Calculated properties

At the r2SCAN on r2SCAN+rVV10 geometries level, a surface Ge atom (bonded to 3 Ge, and to Cl of the adsorbate; 0.4 Å below the adsorbate-free surface's top heavy atom) beside reacted GeCl4 (split into Cl2Ge (on Ge) and 2 × Cl (on Ge)) on clean Ge(100)-p(2×2) surface with asymmetric dimers (areal coverage of 0.78 per square nanometer) (remark: other products may be lower) shows a Bader charge of Ge (ground state) of 0.41 e and a Bader charge of Ge (with the core hole, counting its charge) of 0.18 e.